ordered Sn$_{0.25}$Si$_{0.25}$Ge$_{0.5}$ [R3m, no. 160], +2.4% (0001) biaxial strain by PBE → density of states within about 0.2 eV of the Fermi level 0.067 states/eV per atom, energy relative to the unstrained cell 11.05 meV/atom, mean in-plane stress, positive in tension 2.843 GPa